Calculated properties

According to evGW0@r2SCAN, trigonal SrInSiH (P3m1, no. 156) has a computed band gap of 1.07 eV.
According to r2SCAN, Sr4GeS5 (I4) (at 4 GPa) has a min. optical phonon freq. at Γ (imag. as negative) of 40.09 1/cm.
Measurements on YAg (Pm-3m) find a band gap of 0 eV (B2 (CsCl type), a metal, no gap). At the vdW-DF-cx level, YAg (Pm-3m) shows a computed band gap of 0.00 eV.
At the r2SCAN level, AuZnIn (F-43m) (remark: without LO-TO splitting) shows a highest optical phonon frequency at Γ of 143 1/cm.
According to PBEsol, rhombohedral ordered Hg0.2Zn0.8Se0.4Te0.6 (R3m, no. 160) has a heat of formation of -0.41 eV/atom.
At the r2SCAN level, tetragonal KIn2TaSe4 (I-42m, no. 121) shows a heat of formation of -0.83 eV/atom.
According to mBEEF, La2TeH4 (R-3m) has an atomic volume of 16.8 Å³/atom.
At the r2SCAN level, hexagonal Ti3IrCuIn3 (P-6, no. 174) shows a mean density of states in a window of roughly ±0.2 eV centred on EF of 0.743 states/eV per atom.
At the rVV10 level, trigonal ordered Sn0.75Ge0.25S0.5Se1.5 (P3m1, no. 156) (+0.8% equibiaxial strain in (0001)) shows an atomic volume of 25.5 Å³/atom.
According to LDA, MnCu2Al Heusler alloy (Fm-3m, no. 225) (remark: without LO-TO splitting) has a highest optical phonon frequency at Γ of 301 1/cm.
At the HSE06 level, tetragonal BaInAl (I4/mmm, no. 139) shows a heat of formation of -0.29 eV/atom.
According to MS1, orthorhombic ordered BaMgSe0.5S1.5 (Pmm2, no. 25) has a heat of formation of -1.89 eV/atom.